DFT results

formula; space group; case; method; volume [A^3/atom]
GaAlBP3; P3m1, No. 156; under biaxial strain of +0.75% in the (0001) plane; AM05; 17.5
scandium indium gallium oxide Sc2InGaO6; P-3m1, No. 164; at a pressure of 3 GPa; MACE-MPA-0+D3(BJ) (machine-learned potential); 12.1
Zr-Pt-Cu compound Zr4PtCu; I422, No. 97; -; r2SCAN; 19.6
CdZn2STe2; I-4m2; -3% uniaxial strain along [001]; PBEsol; 26.4